Task: estimate the r²SCAN+rVV10 result for Bi2Te3 [C2/m] (remark: elastically unstable).
Answer: elastic tensor component C44 22.3 GPa, elastic tensor component C55 17.5 GPa, elastic tensor component C66 2.9 GPa, elastic tensor component C15 -3.4 GPa, elastic tensor component C25 13.1 GPa and elastic tensor component C35 4.9 GPa

Task: estimate the r²SCAN result for intermetallic Zr₄W₃ [P6/mmm, no. 191].
Answer: DOS(E_F) 0.85 per eV per atom